First-principles data

## Ti substituting for Cu at the coincidence interface of Al-terminated θ-CuAl2(001) with Ti(0001), most stable site, one solute atom per 1.08 nm², matched at 3:15 surface cells, rotated by 15°, Ti strained by 0.1% and -3.6%
r²SCAN results
remark: an idealized interface, with no sites tried inside the Ti; the partner has distorted; the host has moments that may be an artifact; the interface was relaxed in a higher electronic state
distance from the Ti solute to the nearest Al atom: 2.66 Å
shortest Ti–Ti interatomic distance involving the solute: 2.88 Å
distance from the Ti solute to the nearest Cu atom: 3.15 Å
Hirshfeld magnetic moment on the Ti solute atom: 0.59 μ_B
atomic volume of the Ti solute (Voronoi): 18.0 Å^3

## aluminum dangling bond with three N neighbours plus an added H atom, near the interface of Si3N4 grown on the polar faces of Al0.25Ga0.75N, 0.7 Å into the Al0.25Ga0.75N from interface 1, the metal face, (0001), of Al0.25Ga0.75N against Si3N4
r²SCAN results
remark: one site in one model; a lower structure may be missing; a form with H as a separate proton is probably lower; not checked against measurements
binding energy of H relative to an interstitial H 5.8 Å into the Al0.25Ga0.75N, EF at the VBM of Al0.25Ga0.75N (positive = bound): -2.31 eV

## clean Ir(111), band of the bend of SiH bonded to Cl and two Ir (the lower in wavenumber of 2 such; one mode per cell) at the reacting site before the step SiH2Cl* → SiH2* + Cl* (earlier: SiH2Cl2 dissociates at its bond to Cl), 1.0 nm² cell
rev-vdW-DF2 results
remark: not checked against measurements; one H had left the Si atom beforehand, which the equation doesn't show
IR band intensity per simulation cell (electric field along the surface normal): 1.6 km/mol

## freestanding (001)-oriented monoclinic ZrO2 (P21/c) thin film with a thickness of 6 cation layers, 2×1 cell, bare, doped with 1 Si for Zr per 54 Å² cell, dopants in the second cation layer
r²SCAN+rVV10 results
remark: not checked against measurements
layer-resolved mean bond-vector change on doping, cation layer 1 from the dopant side: 0.53 Å
layer-resolved mean bond-vector change on doping, cation layer 2 from the dopant side: 0.55 Å
layer-resolved mean bond-vector change on doping, cation layer 3 from the dopant side: 0.16 Å
layer-resolved mean bond-vector change on doping, cation layer 4 from the dopant side: 0.06 Å
layer-resolved mean bond-vector change on doping, cation layer 5 from the dopant side: 0.03 Å
layer-resolved mean bond-vector change on doping, cation layer 6 from the dopant side: 0.02 Å